At the r2SCAN meta-GGA level, orthorhombic Ni3CoSe2S2 (space group Cmm2, No. 35) shows a magnetisation μ0M of 0.13 T and a spin polarization of the density of states at the Fermi level of 53 %. At the r2SCAN+U level, tetragonal ZnMnRuO6 (space group P4_2nm, No. 102) shows a bulk modulus K of 205 GPa.